{"compound": "amorphous InGaZnO₄ with a low mass density of 5.24 g cm⁻³", "system": "O atom (bonded to 3 In and 1 Ga; 2.66 Å from the defect) at interstitial H (charge +1; as a hydroxyl; nearest metals Zn at 2.4 Å, In at 2.6 Å, In at 2.9 Å, In at 3.1 Å and Ga at 3.2 Å)", "method": "r2SCAN", "remark": "not checked against measurements; a learned potential made the glass; without the cell's charged background, about 0.2 eV higher per unit of positive charge; with the core hole its sign may differ", "O 1s binding energy shift in the initial-state approximation, relative to the O mean in the pristine film [eV]": 0.30, "O 1s BE shift (initial state only, same atom, defective minus pristine) [eV]": 0.10}
{"compound": "amorphous In-Ga-Zn-O (In:Ga:Zn = 3:1:2)", "system": "O atom (neighbours Ga at 1.85 Å (which has 3 O), Ga at 1.93 Å (4 O), Zn at 2.02 Å (4 O), Zn at 2.49 Å (5 O); 2.69 Å from the defect) at an O vacancy holding one H (charge +1; as H on metal; the missing O was bonded to 1 In, 1 Ga and 2 Zn; nearest metals Ga at 1.7 Å, In at 2.2 Å, Zn at 2.9 Å, Zn at 3.0 Å and Zn at 3.0 Å)", "method": "r2SCAN", "remark": "not checked against measurements; a learned potential made the glass; includes a lasting rearrangement of the glass; without the cell's charged background, about 0.2 eV higher per unit of positive charge; with the core hole its sign may differ", "O 1s binding energy shift in the initial-state approximation, relative to the O mean in the pristine film [eV]": 0.33, "O 1s BE shift (initial state only, same atom, defective minus pristine) [eV]": 0.50}
{"compound": "a-In₂O₃", "system": "O atom (bonded to 4 In; 3.09 Å from the defect) at interstitial H (charge -1; as H on metal; nearest metals In at 1.9 Å, In at 2.0 Å, In at 2.8 Å, In at 2.8 Å and In at 3.3 Å)", "method": "r2SCAN", "remark": "not checked against measurements; a learned potential made the glass; usually not the lowest form at this charge; without the cell's charged background, about 0.2 eV higher per unit of positive charge; with the core hole its sign may differ", "O 1s binding energy shift in the initial-state approximation, relative to the O mean in the pristine film [eV]": 0.34, "O 1s BE shift (initial state only, same atom, defective minus pristine) [eV]": 0.14}
{"compound": "amorphous In-Ga-Zn-O (In:Ga:Zn = 3:1:1)", "system": "O atom (bonded to 4 In; 3.72 Å from the defect) at interstitial H (charge +1; as a hydroxyl; nearest metals Ga at 2.6 Å, In at 2.6 Å, In at 2.6 Å, In at 3.0 Å and Zn at 3.2 Å)", "method": "r2SCAN", "remark": "not checked against measurements; a learned potential made the glass; without the cell's charged background, about 0.2 eV higher per unit of positive charge; with the core hole its sign may differ", "O 1s binding energy shift in the initial-state approximation, relative to the O mean in the pristine film [eV]": 0.14, "O 1s BE shift (initial state only, same atom, defective minus pristine) [eV]": 0.11}